DFT results

crystal; space group; case; theory; remark; result
amorphous Si4O5N2; -; one NH3 molecule, at one cell's bottleneck, centred 2.31 Å from the nearest atom of the undisturbed glass, closest contact H to O 1.96 Å, at the transition state; r2SCAN+rVV10; "a learned potential made the glass; one of the path's saddles is unconfirmed, so the barrier may be too low"; "QTAIM charge of the molecule 0.00 e; longest intramolecular bond length 1.016 Å; maximum displacement magnitude among the glass matrix atoms 0.28 Å; distortion energy of the glass matrix 0.28 eV"
SiN on the γ-TiAl(110) surface terminated by Al; -; -; rev-vdW-DF2; -; "shortest N-Al distance (adsorbate N, surface Al) 2.02 Å; shortest N-Ti distance (adsorbate N, surface Ti) 2.10 Å; shortest Si-Al distance (adsorbate Si, surface Al) 2.54 Å; shortest Si-Ti distance (adsorbate Si, surface Ti) 2.66 Å; d_N–Si of the adsorbed species 1.90 Å"
otherwise H-passivated Si(001)-2×1 surface; -; "reaction SiH2Cl* → SiH* + HCl(g) (elimination from an adsorbed fragment; the group's Cl leaves with one of its own H atoms) at the two atoms of one dimer (Ge-SiH2Cl and Ge-H), 2.36 nm² cell"; ωB97M-V//r2SCAN+rVV10 with a CCSD(T) cluster correction; not checked against measurements; "overall reaction energy, products separated 2.85 eV; reaction energy with products still adsorbed 2.65 eV; energy required to desorb the gaseous product 0.20 eV"
diamond cubic silicon; Fd-3m; In_Si–Si_i center, charge 0, spin 1/2, about Cs symmetry, nucleus: Si with 5 Si at 2.33 to 2.56 Å, 2.56 Å from the atom with the most spin, mean of 2 alike; HSE06; "probably depends on the cell's size; the isotropic part lacks core polarization"; "A_iso(²⁹Si) -33.5 MHz; silicon-29 dipolar hyperfine coupling constant (A∥ − A_iso)/2 -1.33 MHz"
InGaZnO4 in the amorphous phase; -; "In atom (bonded to 6 O; 3.60 Å from the defect) at an O vacancy holding two H (charge +2; as one H on metal and a hydroxyl; the missing O was bonded to 2 Ga and 1 Zn; nearest metals Ga at 1.8 Å, Ga at 1.9 Å, Zn at 2.5 Å, Zn at 3.9 Å and Ga at 3.9 Å)"; r2SCAN; "not checked against measurements; a learned potential made the glass; without the cell's charged background, about 0.2 eV higher per unit of positive charge; with the core hole its sign may differ"; "In 1s binding energy shift in the initial-state approximation, relative to the In mean in the pristine film -0.42 eV; initial-state ΔBE(In 1s) vs. the same atom without the defect -0.10 eV"
α-silicon nitride; -; Zn_i; r2SCAN; -; "QTAIM charge of the Zn atom with the defect in the +2 charge state 1.21 e; QTAIM charge of the Zn atom with the defect in the +1 charge state 0.66 e; QTAIM charge of the Zn atom with the defect in the 0 charge state 0.10 e"
the gas-phase dissociative ionization e⁻ + BMe(NEt2) → B(NEt2)⁺ + CH3 + 2 e⁻; -; -; ωB97M-V//ωB97X-D3(BJ); not checked against measurements; 0 K thermochemical threshold energy 10.83 eV
wurtzite AlN co-doped with Ca (8.33% of cation sites) and Ti (8.33% of cation sites); -; stress-free, one quasi-random Al40Ca4Ti4N48 cell, single domain; r2SCAN; the same calculation in r2SCAN+rVV10 missed its lab check; "piezoelectric charge constant d33 7.8 pm/V; piezoelectric charge constant d31 -3.0 pm/V; piezoelectric charge constant d15 -2.9 pm/V; d33,f with in-plane substrate clamping, along c 5.45 pm/V"
GaP; F-43m; Te on P's site at the intrinsic stacking fault on (111), charge +1; r2SCAN (VASP); "not checked against measurements; uncertain by about 0.005 eV from the potential step across the fault"; dopant segregation energy at the site closest to the fault plane, taken from the side of the polar fault with the lower dopant energy, negative values meaning segregation is favored -0.048 eV
Cl adsorbed on clean AlN(10-10), coverage 8.6 nm⁻²; -; 0.93 nm² cell; r2SCAN+rVV10; a rebuilt layer, which a real surface needn't reach; modification-induced vacuum level shift, measured against the potential deep inside the slab 2.28 eV
isolated neutral Zr–Te atom pair; -; lowest electronic state found, relative to the separate atoms; scalar-relativistic CCSD(T); not checked against measurements; "pair interaction energy at an interatomic distance of 1.6 Å 24.52 eV; pair interaction energy at an interatomic distance of 1.8 Å 8.527 eV; pair interaction energy at an interatomic distance of 2 Å 0.752 eV; pair interaction energy at an interatomic distance of 2.2 Å -2.697 eV; pair interaction energy at an interatomic distance of 2.4 Å -3.838 eV"
second intermediate in the aqueous cleavage of the Si-O bond of SiF3-OSi(CH3)3 (a cluster model of a silylated oxide or low-k film) by acid hydrolysis with H3O⁺; -; "3 further explicit waters, etchant at 1 mol/L, associative path; at this point: adduct"; B3LYP-D4/C-PCM; -; Si–O(leaving group) distance 1.674 Å
polar Pca2₁ Hf0.5Zr0.5O2 with cation-site fractions of 12.5% Lu and 12.5% Ta; -; stress-free, one quasi-random Hf12Zr12Lu4Ta4O64 cell; HSE06; not checked against measurements; "Hill-averaged bulk modulus 198 GPa; isotropic aggregate shear modulus, (G_V + G_R)/2 107 GPa"
anatase TiO2:Zn,Ta (2 Zn and 4 Ta at Ti sites, 12-formula-unit cell); -; lowest arrangement found, stress-free; HSE06 on r2SCAN+rVV10 geometries; "the same calculation in r2SCAN+rVV10 missed its lab check; these methods wrongly put other TiO2 phases below rutile"; energy difference ΔE relative to the rutile structure -60.8 meV per formula unit
a-HfO2 functionalized with OH at 6.7 groups/nm²; -; "surface O atom (bonded to 2 Hf, and to B of the adsorbate; 1.6 Å below the adsorbate-free surface's top heavy atom) beside intact adsorbed BCl3, coverage 0.84 per nm²"; PBEsol ΔSCF on r2SCAN+rVV10 geometries; "its lab check passed, but had no case like this; one small patch, and a learned potential made the glass; a bond of the surface opens"; "binding energy E_b of the oxygen 1s level with respect to the vacuum level of the surface without adsorbates (calibrated to one measured line) 535.84 eV; O 1s core-level shift with respect to the substrate line 1.32 eV"
gaseous WSCl3; -; name: trichlorosulfidotungsten; binary-encounter-Bethe (BEB) theory on Hartree-Fock orbitals with an ωB97M-V threshold; "not checked against measurements; Hartree-Fock's electronic state may differ from DFT's"; "peak electron-impact total ionization cross section (TICS) 16.2 Å²; energy of the electron-impact ionisation cross-section maximum 71 eV"
Al2O3 (amorphous, surface OH: 7.2 nm⁻²); -; "band of the bend of OH bonded to three Al (the lower in wavenumber of 2 such; one mode per cell), 1.1 nm² cell"; r2SCAN+rVV10; "such values missed their lab check in r2SCAN+rVV10; one small patch, and a learned potential made the glass"; ν̃_harm 1126 cm^-1
hydroxylated (101) surface of α-cristobalite SiO2, 4.9 OH nm⁻², all single silanols; -; "reaction O-GaEt2* + H2O + H2O → O-GaEt(OH)* + C2H6 + H2O (co-reactant's ligand exchange; following O-H* + GaEt3 → O-GaEt2* + C2H6; the grafted Ga is bonded to one O and one OH of the surface), 1.63 nm² cell"; r2SCAN+rVV10; -; "R(H-O) in the transition-state geometry, new bond 1.00 Å; R(H-C) in the transition-state geometry, new bond 1.44 Å; R(Ga-O) in the transition-state geometry, new bond 1.90 Å; TS bond length of the shorter of the two O–H bonds that are cleaved 1.22 Å; transition-state interatomic distance of the O–H bond broken in the reaction, larger of two values 1.64 Å; TS bond length of the Ga–C bond that is cleaved 2.13 Å"
LiIrGa2; Fm-3m; r2SCAN structure; r2SCAN + spin-orbit coupling + Boltzmann transport with a constant relaxation time; the same calculation in r2SCAN missed its lab check on Hall coefficients for a constant mean free path; initial slope dρ_H/dB of the ordinary Hall resistivity at 295 K (negative if electron-like) 1.07 ×10⁻¹⁰ m³/C
substitutional Cl on the O site in amorphous In-Zn-O (In:Zn = 5:1); -; at an O site originally bonded to In at 2.04 Å, In at 2.07 Å, In at 2.11 Å, Fermi level at the conduction band minimum, against ½Cl2 and ½O2; HISS; "a learned potential made the glass; not checked against measurements; one site in one model"; "E_form, charge state +1 1.56 eV; E_form, charge state -1 4.59 eV"
organosilicate glass (SiCOH) with CH3/Si = 1 (Si22C22O33H66 model); -; one CO2 molecule, at one cell's bottleneck, centred 1.48 Å from the nearest atom of the undisturbed glass, closest contact O to H 2.48 Å; transition-state theory on r2SCAN+rVV10; "not checked against measurements; the glass is a bond-switching model; uncertain by an order of magnitude or more; a real film may be far more permeable"; "log10 of that cell's dilute-gas permeability in mol/(m s Pa) at 25 °C -16.5; log10 of that cell's dilute-gas permeability in mol/(m s Pa) at 200 °C -16.0; log10 of that cell's dilute-gas permeability in mol/(m s Pa) at 400 °C -15.7"
a-GaZnO (Ga:Zn = 1:5); -; "O atom (bonded to 4 Zn; 3.18 Å from the defect) at an O vacancy (charge 0; the missing O was bonded to 1 Ga and 2 Zn; nearest metals Ga at 1.6 Å, Zn at 1.7 Å, Zn at 2.4 Å, Zn at 2.8 Å and Zn at 2.8 Å)"; r2SCAN; "not checked against measurements; a learned potential made the glass; with the core hole its sign may differ"; "O 1s binding energy shift in the initial-state approximation, relative to the O mean in the pristine film -0.34 eV; initial-state ΔBE(O 1s) vs. the same atom without the defect -0.09 eV"
Si dangling bond (Si_3≡Si•) with added H near the HfO2/Si(001) interface; -; 0.6 Å into the Si from interface 1, the upper (001) face of Si against HfO2; HSE06; "one site in one model; a nearby site is lower; a lower state of another sort isn't counted; a lower structure may be missing; this method missed its lab check"; binding energy E_b (> 0 if bound) with respect to the H interstitial 7.9 Å deep in Si, for E_F at the Si VBM 1.80 eV
Ru (0001), bare; -; "reaction TiCl4 → TiCl3* + Cl* at a full inhibitor layer of bis(dimethylamino)dimethylsilane (bound by SiMe2(NMe2)2 → SiC6H17N2* + ½ H2; 1.9 per nm²), less one molecule per cell,, 1.57 nm² cell, gas at 10 Pa"; transition-state theory on r2SCAN+rVV10; "not checked against measurements; with estimated vibrations"; "activation energy of the reaction from the adsorbed state, from the local Arrhenius slope at 250 °C 0.17 eV; log10 A (s⁻¹), reaction from the adsorbed state, 250 °C 13.1; log10 of the first-order rate constant for reaction of the adsorbed species, in s⁻¹, at 250 °C 11.5; lg(k_rev/s⁻¹), T = 250 °C 9.6; log10 of forward reaction events per site per second at 250 °C, disregarding the reverse reaction 4.2"
gas-phase dissociation SiF2(NiPr2)⁺ → SiF2 + NiPr2⁺ (rearranged); -; -; ωB97M-V//ωB97X-D3(BJ); not checked against measurements; D(0 K) 0.33 eV
Mo (110), bare; -; "H2 adsorbed on a full inhibitor layer of chlorotrimethylsilane (bound by SiMe3Cl → SiC3H9* + Cl*; 2.0 per nm²), 1.54 nm² cell"; RPBE//r2SCAN+rVV10; r2SCAN+rVV10 missed its lab check on layers' densities and losses; energy change on adsorption of the intact molecule (negative if bound) 0.10 eV
MoO(OH)N(a) + H(a) → MoON(a) + H2O(a) step on a β-Mo2N(001) slab with both Mo and N in the terminating layer; -; -; optB88-vdW//rev-vdW-DF2; this method puts whole depositions too far uphill; ΔE_rxn (species adsorbed separately) 1.34 eV
amorphous oxide with a metal composition of In:Ga:Zn = 2:3:1; -; O atom (bonded to 1 In and 2 Ga at 1.85 to 2.12 Å), defect-free, quenched sample 1; r2SCAN; "such values missed their lab check; a learned potential made the glass"; "¹⁷O C_Q 4.63 MHz; asymmetry η_Q of the quadrupole coupling tensor 0.53"
cubic boron nitride; -; O_N–V_B center, in its lowest form at each charge; DD-r2SCAN; not checked against measurements; "minimum principal component of the elastic dipole tensor for q = 0 (positive = expansive) -1.6 eV; intermediate eigenvalue of the elastic dipole tensor in charge state 0 (positive for lattice expansion) -1.6 eV; largest eigenvalue of the defect force-dipole tensor at charge 0 (positive when the defect expands the lattice) 7.4 eV"
reaction InCl2(NSi2H6)(g) → InCl2(g) + NSi2H6(g); -; -; B2GP-PLYP-D3(BJ)//ωB97X-D3(BJ); not checked against measurements; energy required to break the bond at T = 0 K 3.34 eV
surface dissociation step NH2* + * → NH* + H* on Al/Co-terminated CoAl(110); -; -; rev-vdW-DF2; this method missed its lab check; reaction barrier measured from the adsorbed reactant 0.51 eV
a free-standing (110) film of 6 cation layers cut from tetragonal (P42/nmc) Hf0.5Zr0.5O2; -; indexed on a 3.6 × 3.6 × 5.2 Å cell, Hf and Zr in alternate planes, bare; HSE06 on r2SCAN+rVV10 geometries; "not checked against measurements; it may have no barrier to the lower form; only metastable; the k-mesh can miss a band edge"; E_vac − E_CBM(bulk) averaged over both faces 2.96 eV